Calculated properties

the reaction Ir(CH2CHCH2)(CO)3(g) + 17/4 O2(g) → Ir(s) + 3 CO2(g) + 3 CO(g) + 5/2 H2O(g) | ωB97M-V with measured sublimation enthalpies (remark: this method missed its lab check) | reaction enthalpy at 298 K -17.74 eV
reaction Cu(hfac)(cod)(g) + 2 Al(CH3)3(g) → CuAl(s) + Al(hfac)(CH3)2(g) + 1/2 cod(g) + 1/2 cyclo[CHCHCHCHCHCHCHCH](g) + 1/2 C2H4(g) + 3 CH4(g), cod: 1,5-cyclooctadiene, hfac: hexafluoroacetylacetonate | ωB97M(2) with measured sublimation enthalpies and rev-vdW-DF2's formation energy of the solid (remark: the same calculation in ωB97M-V missed its lab check) | reaction enthalpy at 298 K -2.16 eV
Mo(CH2CHCHCH2)3/NH3 process for Mo, Mo(CH2CHCHCH2)3(g) + 5 NH3(g) → Mo(s) + 5 HCN(g) + 7 CH4(g) | ωB97M-V with measured sublimation enthalpies (remark: this method missed its lab check) | reaction enthalpy at 298 K -0.10 eV
reaction Ni(acac)2(g) + 6 HCOOH(g) → Ni(s) + 16 CO(g) + 13 H2(g), acac: acetylacetonate | ωB97M-V with measured sublimation enthalpies (remark: this method missed its lab check) | reaction enthalpy at 298 K 13.53 eV